Ge(100)(2×1) with two Br atoms per dimer (one on each Ge), etch step (*Ge)2(*GeBr)GeBr + HF(g) → (*Ge)2(*GeBr)GeF + HBr(g) (HF replacing Br), 1.28 nm² cell
functional: r²SCAN+rVV10
Ge-F distance at the transition state (a bond that the reaction forms): 1.96 Å
Br-H distance at the transition state (a bond that the reaction forms): 1.55 Å
scissile F–H bond length in the transition structure: 1.35 Å
scissile Ge–Br bond length in the transition structure: 2.84 Å
lower limit on the imaginary-mode frequency ν<sub>i</sub> at the saddle point: 395 cm^-1

amorphous In-Zn-O with In:Zn = 2:1, O atom (neighbours In at 2.07 Å (which has 6 O), In at 2.17 Å (6 O), In at 2.18 Å (5 O), In at 2.30 Å (5 O); 3.93 Å from the defect) at an O vacancy holding one H (charge -1; as H on metal; the missing O was bonded to 4 In; nearest metals In at 2.0 Å, In at 2.2 Å, In at 2.3 Å, In at 2.6 Å and Zn at 3.5 Å)
functional: r²SCAN ΔSCF
remark: not checked against measurements; a learned potential made the glass; it may ionize in a larger cell; metals trap two of the electrons, and in HSE06 such forms are almost never as stable as charge +1; without the cell's charged background, about 0.2 eV higher per unit of positive charge
ΔBE(O 1s) relative to the O mean in the defect-free film: -0.04 eV

(101) face of alpha-cristobalite SiO<sub>2</sub> with 2.4 O-bound trimethylsilyl groups and 2.4 OH groups per square nanometre, C atom (in a molecule with no bond to the surface; bonded to 3 H and N; one of 4 alike) of intact adsorbed W(NtBu)2(NMe2)2, coverage 0.61 per nm²
functional: r²SCAN ΔSCF on r²SCAN+rVV10 geometries
remark: not checked against measurements; one of several forms of this termination
C 1s CLS vs. C bonded to 3 H and N in the free W(NtBu)2(NMe2)2 molecule: -0.91 eV
initial-state part of the C 1s shift (relative to C bonded to 3 H and N in gaseous W(NtBu)2(NMe2)2): -0.12 eV
final-state (screening) part of the C 1s shift (relative to C bonded to 3 H and N in gaseous W(NtBu)2(NMe2)2): -0.79 eV

fluorinated monoclinic HfO2(-111), with 18.3 F per nm², surface O atom (bonded to 3 Hf; 3.2 Å below the adsorbate-free surface's top heavy atom) beside intact adsorbed SiH(NMe2)3, coverage 0.76 per nm²
functional: r²SCAN ΔSCF on r²SCAN+rVV10 geometries
remark: its lab check passed, but had no case like this; the surface is metastable, as it has a lower form; a bond of the surface opens
O 1s BE (vs. E<sub>vac</sub> of the adsorbate-free surface, one-point calibration to experiment): 537.46 eV
O 1s binding energy shift relative to the substrate peak: -0.38 eV
O 1s CLS in the initial-state approximation, relative to the substrate peak: -0.37 eV
final-state component of the O 1s CLS (referenced to the substrate line): -0.01 eV

amorphous 3:1:1 indium-gallium-zinc oxide, O atom (bonded to 3 In and 1 Ga at 1.86 to 2.54 Å), defect-free, quenched sample 8
functional: r²SCAN
remark: such values missed their lab check; a learned potential made the glass
NQCC C_Q for ¹⁷O: 3.78 MHz
quadrupolar asymmetry: 0.88

zinc-blende GaAs, N interstitial, net spin 0 μB at charge +1 and 1 μB at charge 0, in a metastable form at charge +1
functional: DD-r²SCAN
remark: one charge would lose its carrier to a band; such values missed their lab check
vertical PL energy, conduction band electron captured by the defect at q = +1: 1.27 eV
vertical absorption energy for exciting a valence band electron to the defect at charge +1: 0.07 eV

CuBe (Pm-3m), (111) surface, 15.4 Å slab, relaxed in the 1×1 cell, cut between atomic planes 0.77 Å apart, with Cu outermost on one side and Be on the other, on the side cut with Cu outermost, for the outermost Cu atom
functional: r²SCAN
out-of-plane displacement Δz from the bulk site (positive outward): -0.19 Å
in-plane displacement from the bulk position: 0.00 Å
QTAIM atomic charge: -0.82 e
closest Cu-Be contact: 2.202 Å

(Ga, Gd)-codoped AlN in the rocksalt structure (4.17% and 4.17% of cation sites, respectively), stress-free, one quasi-random Al44Ga2Gd2N48 cell
functional: r²SCAN+rVV10
remark: not checked against measurements
lattice parameter a: 4.101 Å

bare θ-TaN(0001), ending in Ta, C atom (in C2H5; bonded to 2 H and C, and to 3 Ta of the surface) of reacted EtSH (split into C2H5 (on Ta), S (on Ta) and H (on Ta)), coverage 1.12 per nm²
functional: r²SCAN on r²SCAN+rVV10 geometries
remark: the surface is metastable, as it has a lower form; other products may be lower
Bader charge on C in the ground state: -0.63 e
final-state Bader charge of C, including the core-hole charge: -1.27 e
core-hole-induced increase in the adsorbate's Bader electron count (overestimates CT): 0.68

initially bare Si(100), with buckled dimers (p(2×2)), then modified (added HBr: 1.7 per nm²), recoil ejection of SiBr from the surface, kick along the outward normal to the group SiBr as a whole, which has 3 Si-Si bonds to the surface and whose Si lies 2.08 Å below the highest atom, 1.18 nm² cell at 0 K
functional: r²SCAN molecular dynamics
remark: not checked against measurements
outward E<sub>kin</sub> of SiBr after escape (estimate for 19.95 eV recoil): 9.43 eV
outward E<sub>kin</sub> of SiBr after escape (estimate for 22.26 eV recoil): 12.46 eV

argutite (GeO<sub>2</sub>), Y-on-Ge substitution, charge +1, spin 1, about C2v symmetry, nucleus: Ge with 6 O at 1.83 to 1.98 Å, 1.98 Å from the atom with the most spin, mean of 2 alike
functional: PBEsol on HSE06 geometries
remark: not a gapped ground state in this method; the isotropic part lacks core polarization
a<sub>iso</sub>(⁷³Ge): 3.49 MHz
⁷³Ge axial hyperfine parameter b (defined by A∥ = a + 2b): 0.06 MHz

Ni<sub>2</sub>Al<sub>3</sub> (P-3m1), migration of the Br interstitial, at rest Br takes a site of Ni and pushes that atom out, in the slowest direction, along [001]
functional: PBEsol + harmonic transition-state theory on rescaled r²SCAN geometries and vibrations
remark: not checked against measurements; the lowest interstitial has a host atom off its site, which may take a high barrier to reach; one saddle of the network is mostly a move of host atoms, with an assumed prefactor; most of the impurity would be trapped at vacancies, so a measured diffusivity would be lower; reaching this path from the most stable site may cost more
common logarithm of the diffusion constant in m² s⁻¹ at 100 °C: -40.8
common logarithm of the diffusion constant in m² s⁻¹ at 400 °C: -25.2
common logarithm of the diffusion constant in m² s⁻¹ at 800 °C: -18.0
apparent activation energy of the diffusion coefficient at 400 °C: 2.58 eV
base-10 logarithm of the Arrhenius prefactor for diffusion in m²/s at 400 °C: -5.9